| crystal | symmetry | method | remark | ΔEf [eV atom⁻¹] | observed |
|---|---|---|---|---|---|
| InBNSb | R3m | DFT (PBEsol) | - | 0.09 | - |
| In2SeS | Pmn21 | DFT (PBE) | - | -0.49 | - |
| Sr2ScNbO6 | Amm2 | DFT-LDA | - | -3.49 | - |
| Hg2ZnSeTe2 | I-4m2 | DFT (PBE) | - | -0.26 | - |
| GeSi4C | Cm | MS2 | doubtful: it includes the strain energy of another functional's geometry | 0.21 | - |
| ScPt2In3 | R3m | PET-OMat-S (machine-learned potential) | - | -0.66 | - |
| Mn2CuZn | P4/mmm | PET-OMat-S (machine-learned potential) | not the ground state | 0.11 | - |
| LaAlO3 | Imma | vdW-DF | - | -3.54 | LaAlO3 (perovskite, R-3c): formation enthalpy -1801.6 kJ/mol, or -3.7345 eV/atom (298 K) |